Computed values

1. pair of neutral Y and La atoms in vacuum, lowest electronic state found, spin-unrestricted: scalar-relativistic r2SCAN ⟨S²⟩ value at R = 0.8 Å 2.01, ⟨S²⟩ value at R = 0.9 Å 2.02, ⟨S²⟩ value at R = 1 Å 2.01, ⟨S²⟩ value at R = 1.1 Å 2.05, ⟨S²⟩ value at R = 1.2 Å 2.03, ⟨S²⟩ value at R = 1.3 Å 6.01
2. pair of neutral Br and Ag atoms in vacuum, lowest electronic state found, spin-unrestricted: scalar-relativistic r2SCAN ⟨S²⟩ value at R = 2.2 Å 0.00
3. pair of neutral Mg and Mo atoms in vacuum, lowest electronic state found, spin-unrestricted: scalar-relativistic r2SCAN ⟨S²⟩ value at R = 0.5 Å 2.36, ⟨S²⟩ value at R = 0.6 Å 2.28, ⟨S²⟩ value at R = 0.7 Å 2.25, ⟨S²⟩ value at R = 0.8 Å 2.02, ⟨S²⟩ value at R = 0.9 Å 2.03, ⟨S²⟩ value at R = 1 Å 2.02
4. pair of neutral Co and La atoms in vacuum, lowest electronic state found, spin-unrestricted: scalar-relativistic r2SCAN ⟨S²⟩ value at R = 0.3 Å 0.00, ⟨S²⟩ value at R = 0.35 Å 0.00, ⟨S²⟩ value at R = 0.4 Å 0.00, ⟨S²⟩ value at R = 0.45 Å 6.02, ⟨S²⟩ value at R = 0.5 Å 6.01, ⟨S²⟩ value at R = 0.6 Å 1.01